Computed values

| crystal | symmetry | system | theory | result |
|---|---|---|---|---|
| A15 V3Pd | Pm-3n | Co-for-vanadium substitution, 1/24 substitution | r²SCAN+rVV10 | electronic DOS in a window of about ±0.4 eV centered on the Fermi energy 1.230 states/eV per atom |
| Pd5SnSe | P4/mmm | Ge-for-Sn substitution, 1/4 substitution | r²SCAN | electronic DOS in a window of about ±0.4 eV centered on the Fermi energy 0.551 states/eV per atom |
| Ti3Bi | Pm-3n | neutral Bi vacancy, 32-atom cell | SG4 | electronic DOS in a window of about ±0.4 eV centered on the Fermi energy 1.633 states/eV per atom |
| HfZr3Sn2N2 | P3m1 | neutral N vacancy defect (next to 3 Hf and 3 Zr), 32-atom host supercell | OFR2 | electronic DOS in a window of about ±0.4 eV centered on the Fermi energy 0.502 states/eV per atom |
| Mo6PtGa | Pm-3 | neutral Pt vacancy, 32-atom cell | HISS | electronic DOS in a window of about ±0.4 eV centered on the Fermi energy 0.530 states/eV per atom |
| Fe3Co4NiB4 | Cmm2 | Mn substituting for Fe (next to 4 B, 8 Co, 1 Fe and 2 Ni), 1 in 9 | GGA-PBEsol | electronic DOS in a window of about ±0.4 eV centered on the Fermi energy 0.890 states/eV per atom; degree of spin polarisation around EF -30.25 %; net spin magnetisation per cell 27.2 μB; maximum atom-resolved spin moment 1.865 μB |
| Ru5Pt | P-62m | neutral Ru on the Pt site, 36-atom host supercell | HSE06 | electronic DOS in a window of about ±0.4 eV centered on the Fermi energy 0.694 states/eV per atom |
| Zr2RuZn3 | R-3m | neutral Zr on the Ru site, 24-atom host supercell | r²SCAN | electronic DOS in a window of about ±0.4 eV centered on the Fermi energy 0.800 states/eV per atom |
| Au5Ag2In6Sb2 | P1 | Pb substituting for In (site 4 of 6), 1 in 12 | HSE06 | electronic DOS in a window of about ±0.4 eV centered on the Fermi energy 0.281 states/eV per atom |
| MnPt14Pd | P4/mmm | neutral Mn-on-Pt antisite (site 3 of 5), 32-atom cell | GGA-PBEsol | electronic DOS in a window of about ±0.4 eV centered on the Fermi energy 1.281 states/eV per atom; degree of spin polarisation around EF 12.17 %; net spin magnetisation per cell 12.44 μB; maximum atom-resolved spin moment 3.741 μB |
| BaPd2Al | R-3m | - | r²SCAN | electronic DOS in a window of about ±0.4 eV centered on the Fermi energy 0.450 states/eV per atom |
| Zn2SnPbAs2Sb2 | C2 | - | GGA-PBEsol | electronic DOS in a window of about ±0.4 eV centered on the Fermi energy 0.145 states/eV per atom; energy relative to the composition-weighted average of ZnSnAsSb and ZnPbAsSb in their I212121 forms 0.516 meV/atom |